Calculated properties

Ir(001) top electrode / P4mm PbTiO3(001) / SrO-terminated SrRuO3(001) bottom electrode stack under short-circuit conditions, 17 cation planes thick, ending in TiO2, cubic perovskite SrRuO3 and fcc Ir strained to fit the film, abrupt single-domain model, polarized away from the top interface, reached by spontaneous reversal from the opposite polarity, at the interface that the polarization points toward / r²SCAN+rVV10 (remark: not checked against measurements; the film reconstructed here) / areal density of contacts from the film's Ti to the electrode's Sr: 26.6 per nm² / shortest length of contacts from the film's Ti to the electrode's Sr: 3.45 Å / mean length of contacts from the film's Ti to the electrode's Sr: 3.45 Å / areal density of contacts from the film's Pb to the electrode's Sr: 6.6 per nm² / shortest length of contacts from the film's Pb to the electrode's Sr: 4.00 Å / mean length of contacts from the film's Pb to the electrode's Sr: 4.00 Å